{"formula": "amorphous 2:1:1 indium-gallium-zinc oxide", "case": "In atom (neighbours O at 2.09, 2.13, 2.15, 2.19 and 2.22 Å; H at 1.83 Å; nearest metal Zn at 2.85 Å; 1.83 Å from the defect) at interstitial H (charge -1; as H on metal; nearest metals In at 1.8 Å, In at 1.9 Å, Zn at 2.7 Å, Zn at 3.0 Å and In at 3.2 Å)", "xc": "DFT (r2SCAN)", "remark": "not checked against measurements; a learned potential made the glass; usually not the lowest form at this charge; without the cell's charged background, about 0.2 eV higher per unit of positive charge; with the core hole its sign may differ", "initial-state In 1s binding-energy shift (relative to its element's mean in the defect-free film) [eV]": -0.44, "initial-state In 1s binding-energy shift (relative to the same atom without the defect) [eV]": 0.19}
{"formula": "C_S + C_S defect pair, side by side in one S plane, in free-standing 1L 2H-WS2", "xc": "r2SCAN+rVV10", "most stable charge with Fermi level in mid gap [e]": 0.00}
{"formula": "monoclinic HfO2", "sg": "P21/c", "case": "Al on Hf's site next to Si on Hf's site, charge 0, spin 1/2, about C1 symmetry, nucleus: O with 1 Si at 1.66 Å and 2 Hf at 2.19 to 2.71 Å, 2.13 Å from the atom with the most spin", "xc": "r2SCAN on HSE06 geometries", "remark": "a lower, rearranged state exists", "quadrupole coupling eQVzz/h of ¹⁷O [MHz]": 5.60, "net spin on the atom (in its Voronoi cell) [electrons]": 0.359}
{"formula": "α-cristobalite SiO2(101) with a single-silanol density of 4.9 nm⁻²", "case": "band of the S-H stretch of SH bonded to Hf (one mode per cell) at the reacting site after the step O-HfI3* + H2S → O-HfI2(SH)* + HI (earlier: HfI4 binds at O-H and loses I as HI), 1.6 nm² surface cell", "xc": "rev-vdW-DF2", "remark": "the product may have lower forms", "mean length of the stretching bonds [Å]": 1.358}
{"formula": "TiN(100), initially bare, with N swapped for 3 F at 1.4 nm⁻²", "case": "recoil ejection of TiF from the surface, single-trajectory MD, 8.397 eV recoil of the whole TiF group along the outward surface normal, 4 Ti-N and 1 Ti-F bonds to the surface, Ti 1.79 Å below the highest atom, 0.71 nm² cell, 0 K", "xc": "r2SCAN molecular dynamics", "magnetic moment within the TiF's atomic spheres (at 10.41 fs) [μB]": 0.00, "magnetic moment within the TiF's atomic spheres (at 22.28 fs) [μB]": 0.73, "magnetic moment within the TiF's atomic spheres (at 35.51 fs) [μB]": 1.29, "magnetic moment within the TiF's atomic spheres (at 50.51 fs) [μB]": 1.58, "magnetic moment within the TiF's atomic spheres (at 70.16 fs) [μB]": 1.84, "magnetic moment within the TiF's atomic spheres (at 92.61 fs) [μB]": 1.89}
{"formula": "zinc-blende InP", "sg": "F-43m", "case": "Cd on In's site next to P on In's site, in its lowest form at each charge", "xc": "DD-r2SCAN", "relaxation volume (charge -1, Fermi level at the valence band top) [Å³]": -12.2, "relaxation volume (charge -1, Fermi level at the conduction band bottom) [Å³]": -26.2, "slope of the formation energy with tensile biaxial strain in the (001) plane (charge -1, Fermi level at the valence band top, minimum over orientations) [meV/%]": 44, "slope of the formation energy with tensile biaxial strain in the (001) plane (charge -1, Fermi level at the valence band top, maximum over orientations) [meV/%]": 52, "slope of the formation energy with tensile strain under uniaxial stress along [110] (charge -1, Fermi level at the valence band top, minimum over orientations) [meV/%]": -10, "slope of the formation energy with tensile strain under uniaxial stress along [110] (charge -1, Fermi level at the valence band top, maximum over orientations) [meV/%]": 59}
{"formula": "In-N bond breaking by H2O in the water-solvated In(NH2)2(NH3)-NHIn(NH2)2(NH3) cluster model of InN", "case": "microsolvated by 3 additional waters, hydrolysis in pure water", "xc": "r2SCAN-D4/SMD//B3LYP-D4", "remark": "this method missed its lab check; the metal has fewer neighbors than in many solids, so may react far more easily than its film; the metal may hold too few waters; ωB97M-V's barriers on metals are below measured ones; forms with a further bridge, which can be much lower, were left out", "Gibbs energy barrier at 25 °C (largest rise from the reactants or any minimum reached first) [kJ/mol]": 42.2, "log10 of the Eyring rate per bond in s⁻¹ (25 °C, in pure water)": 5.4}
{"formula": "W", "sg": "Pm-3n", "case": "bromine interstitial defect (Br_i), Br at its preferred site, with 5 W in its coordination shell", "xc": "DFT (r2SCAN)", "shortest Br-W distance [Å]": 2.30, "distance of Br from the nearest ideal W site [Å]": 1.79}